Simulation summary

Q: What does r2SCAN+SOC give for RhLaBN(001) surface (P4/nmm) (22.4 Å film)?
A: The work function is 1.78 eV.

Q: What does HSE06 give for intermetallic MgY2Sc(110) surface (P4mm) (7.4 Å film)?
A: The work function is 2.97 eV.

Q: What does MACE-MPA-0 (machine-learned potential) give for the (11-20) face of beryllium mercury sulfide (BeHgS2) (R3m) (3.7 Å film)?
A: The surface energy is 0.09 J/m2.

Task: estimate the HSE06+D3 result for In4Se3S (Pm).
Answer: mean spacing of the layers 8.501 Å

Q: What does PBEsol give for neutral H in an interstitial position in intermetallic CrIr2Zn (P4/mmm) (32-atom cell)?
A: The density of states within about 0.4 eV of the Fermi level is 0.688 states/eV per atom.

Q: What does PBEsol give for a (101)-oriented film of intermetallic BaPt4Al4 (about 8 Å thick (on the ordered crystal's own axes), with In for the outermost Al)?
A: The calculated band gap is 0.00 eV.

Q: What does PET-OMAD-S (machine-learned potential) give for Mg4ZnSn3 (P4/mmm)?
A: The formation energy is -0.13 eV/atom.

Task: estimate the HSE06 result for intermetallic Sc2PdAg (Fm-3m).
Answer: density of states within about 0.4 eV of the Fermi level 0.571 states/eV per atom

Q: What does HISS give for intermetallic Y3Ru2Au(110) surface (P4/mmm) (7.2 Å film) (remark: doubtful: it includes the strain energy of another functional's geometry)?
A: The surface energy is 1.65 J/m2.

Task: estimate the HSE06 result for intermetallic FeCoPt(110) surface (I4mm) (5.7 Å film) (remark: doubtful: it includes the strain energy of another functional's geometry).
Answer: surface energy 2.17 J/m2

Task: estimate the PBEsol result for a (10-11)-oriented film of intermetallic Ta5Nb2Ni6 (about 8 Å thick (on the ordered crystal's own axes), with Ti for the outermost Nb).
Answer: mean distance to the nearest neighbour 2.504 Å, height between the outermost atoms 7.524 Å and distance from a replaced site to the nearest atom of the rest of the film 2.767 Å

Task: estimate the HSE06 result for intermetallic Au2SnBi (P-6m2).
Answer: density of states within about 0.2 eV of the Fermi level 0.393 states/eV per atom

Task: estimate the PET-MAD-S 1.6 (machine-learned potential) result for vanadium palladium carbide (V2Pd2C) (R-3m).
Answer: bulk modulus 184 GPa

Task: estimate the rev-vdW-DF2 result for intermetallic Au3In2Sn(010) surface (P21/m) (3.8 Å film).
Answer: work function 4.31 eV

Task: estimate the r2SCAN+D3(BJ) result for the (110) surface of Ag2CuAl4 (Imm2) (11.3 Å film).
Answer: density of states within about 0.2 eV of the Fermi level 0.299 states/eV per atom

Q: What does BEEF-vdW give for the (010) surface of SrAgCrTe3 (P21/m) (8.4 Å film)?
A: The work function is 4.63 eV.

Task: estimate the HSE06 result for the (110) face of indium gallium aluminum selenide (In2GaAlSe6) (C2/c) (8.7 Å film).
Answer: surface energy 0.29 J/m2

Task: estimate the r2SCAN result for Cd substituting for Al (site 1 of 2) in InAl3As2Sb2 (Cmm2) (1 in 12).
Answer: lattice constant a 8.534 Å, lattice constant b 8.551 Å, lattice constant c 6.055 Å, mean distance from the doped site to its 4 nearest neighbours 2.712 Å and change in volume per atom 1.015 %

Q: What does r2SCAN give for vanadium molybdenum germanide (VMo4Ge3) (I4/mcm)?
A: The lattice constant a is 9.815 Å, the lattice constant c is 4.882 Å, the density is 9.217 g/cm³, the mean distance to the nearest neighbour is 2.547 Å and the shortest distance between two atoms is 2.441 Å.

Q: What does HSE06 give for the (001) face of iridium silicide (Ir2Si) (Pnma) (15.3 Å film)?
A: The calculated band gap is 0.00 eV.

Task: estimate the r2SCAN+rVV10+SOC result for P incorporated on the Sb sublattice in Ag3SbSe3 (R-3) (1 in 4) (remark: doubtful: it includes the strain energy of another functional's geometry).
Answer: substitution energy 1.37 eV

Q: What does LDA give for a free-standing 2D crystal of Al2Se3 (aluminium selenide) (P3m1) (2 layers) (remark: doubtful)?
A: The ionization potential is 6.63 eV.

Q: What does PBEsol give for Sb incorporated on the P sublattice (4-fold site) in barium yttrium manganese phosphide (BaYMn4P4) (P4/mmm) (1 in 16)?
A: The density of states within about 0.4 eV of the Fermi level is 0.692 states/eV per atom, the spin polarisation near the Fermi level is -25.31 %, the net spin moment of the cell is 23.33 μB and the largest spin moment on one atom is 1.548 μB.

Task: estimate the rMGGAC result for Zr substituting for Mg in MgGeP2 (I-42d) (1 in 10).
Answer: net spin moment of the cell 1.998 μB and largest spin moment on one atom 0.846 μB

Task: estimate the HSEsol result for intermetallic W3Sn (Pm-3n).
Answer: calculated band gap 0.00 eV

Task: estimate the r2SCAN+SOC result for Tl incorporated on the In sublattice in intermetallic Ba2Mg4InGa3 (P-4m2) (1 in 4).
Answer: density of states within about 0.4 eV of the Fermi level 0.590 states/eV per atom

Q: What does HSEsol give for Al substituting for Si in TiNb2Si2 (P4/mbm) (1 in 12)?
A: The density of states within about 0.4 eV of the Fermi level is 0.214 states/eV per atom.

Q: What does HSE06 give for a neutral Sn vacancy in SnSi2N4 (Cc) (28-atom cell)?
A: The calculated gap between filled and empty levels is 1.661 eV, the net spin moment of the cell is 4 μB and the largest spin moment on one atom is 0.607 μB.

Task: estimate the HSEsol result for silver copper indium sulfide (Ag2CuInS4) (I-4).
Answer: calculated band gap 0.00 eV

Task: estimate the PBEsol result for Y incorporated on the Hf sublattice in half-Heusler RhHfAs (F-43m) (1 in 8).
Answer: substitution energy 0.27 eV

Q: What does optB88-vdW give for a neutral C vacancy defect (site 2 of 2) in Hf8C3N2 (C2/m) (26-atom cell)?
A: The density of states within about 0.4 eV of the Fermi level is 0.527 states/eV per atom.

Task: estimate the r2SCAN result for Cl incorporated on the F sublattice in chromium nickel fluoride (CrNiF6) (R-3) (1 in 24).
Answer: lattice constant a 4.978 Å, lattice constant c 13.27 Å, mean distance from the doped site to its 2 nearest neighbours 2.204 Å and change in volume per atom 4.213 %